{"formula": "cubic K₂SiF₆", "case": "(111)-oriented surface, top layer K, then 3 F, from the bulk band edges", "xc": "DFT-HSE06", "CBM depth below vacuum [eV]": -0.4}